Computed values

HSE06 on r2SCAN+rVV10 geometries gives the 16-formula-unit anatase TiO$_2$ supercell with 1 S substituted for O (zero-stress equilibrium geometry, P1 symmetry) (remark: not checked against measurements; functionals give different space groups) a calculated band gap of 2.86 eV.
HSE06 on r2SCAN+rVV10 geometries gives a bilayer of H-MoSeTe (Te-Mo-Se from the bottom) on H-MoSeTe (Se-Mo-Te from the bottom) in AbA CbC stacking (stacking sequence read from the bottom up, capital letters denote anions) (remark: not checked against measurements) a calculated band gap of 1.70 eV.
hybrid DFT (HSE06) gives wz-Zn$_{0.67}$Mg$_{0.33}$O with Si and compensating vacancies on 2.08% and 2.08% of the cation lattice sites, respectively (σ = 0, single SQS configuration, Zn$_{30}$Mg$_{16}$SiO$_{48}$) (remark: this method missed its lab check) a calculated band gap (counting any defect levels) of 2.70 eV.
hybrid DFT (HSE06) predicts that wz-Zn$_{0.67}$Mg$_{0.33}$O with Ga and compensating vacancies on 8.33% and 4.17% of the cation lattice sites, respectively (σ = 0, single SQS configuration, Zn$_{26}$Mg$_{16}$Ga$_4$O$_{48}$) (remark: this method missed its lab check) has a calculated band gap (counting any defect levels) of 2.65 eV.
HSE06 on r2SCAN+rVV10 geometries predicts that polar orthorhombic HfO$_2$ (space group 29) with cation-site Sr at 6.25% and compensating O vacancies on 3.12% of the O sublattice ((111) film under 0% biaxial strain, one quasirandom Hf$_{30}$Sr$_2$O$_{62}$ supercell, lowest of the unconstrained polarization-reversal paths found, 32 f.u. reversed) has a calculated band gap (at the transition state) of 5.39 eV.
HSE06 on r2SCAN+rVV10 geometries gives Sn-doped t-ZrO$_2$ (P42/nmc, 6.25% Sn on cation sites) (in-plane lattice fixed to the polar phase's (111) plane at -2% biaxial strain, most stable orientation of this phase, one Zr$_{30}$Sn$_2$O$_{64}$ special quasirandom structure) (remark: not checked against measurements) a calculated band gap (counting any defect levels) of 5.70 eV.
HSE06 on r2SCAN+rVV10 geometries gives polar orthorhombic HfO$_2$ (space group 29) with cation-site Mg at 6.25% and compensating O vacancies on 3.12% of the O sublattice (biaxially strained (+2%) (111) film, single Hf$_{30}$Mg$_2$O$_{62}$ SQS, coherent polarization reversal through the tetragonal structure) (remark: the tetragonal structure is distorted) a calculated band gap (at the transition state) of 5.77 eV.
DFT (r2SCAN) predicts that zinc blende AlN co-doped with 4.17% Ca and 4.17% Sn on the cation sites (σ = 0, single SQS configuration, Al$_{44}$Ca$_2$Sn$_2$N$_{48}$) (remark: the same calculation in HSE06 missed its lab check) has a calculated band gap (counting any defect levels) of 2.54 eV.
HSE06 on r2SCAN+rVV10 geometries predicts that polar orthorhombic HfO$_2$ (space group 29) with cation-site La at 6.25% and compensating O vacancies on 1.56% of the O sublattice (in-plane lattice fixed to the polar phase's (111) plane at 0% biaxial strain, most stable orientation of this phase, one Hf$_{30}$La$_2$O$_{63}$ special quasirandom structure) (remark: not checked against measurements) has a calculated band gap (counting any defect levels) of 5.05 eV.
HSE06 on r2SCAN+rVV10 geometries predicts that antipolar Pbca Hf$_{0.5}$Zr$_{0.5}$O$_2$ co-doped with 6.25% Al and 3.12% Ti on the cation sublattice and charge-compensated by 1.56% vacancies on the O sublattice (σ = 0, single SQS configuration, Zr$_{15}$Hf$_{14}$Al$_2$TiO$_{63}$) (remark: not checked against measurements) has a calculated band gap (counting any defect levels) of 4.67 eV.
HSE06 on r2SCAN+rVV10 geometries gives polar orthorhombic ZrO$_2$ (space group 29) with cation-site In at 6.25% and compensating O vacancies on 1.56% of the O sublattice (in-plane lattice fixed to the polar phase's (111) plane at 0% biaxial strain, most stable orientation of this phase, one Zr$_{30}$In$_2$O$_{63}$ special quasirandom structure) (remark: not checked against measurements) a calculated band gap (counting any defect levels) of 4.96 eV.
HSE06 on r2SCAN+rVV10 geometries gives Sr/Ti co-doped rocksalt AlN with 4.17% Sr and 4.17% Ti on the cation sites (σ = 0, single SQS configuration, Al$_{44}$Sr$_2$Ti$_2$N$_{48}$) (remark: this method missed its lab check) a calculated band gap (counting any defect levels) of 2.81 eV.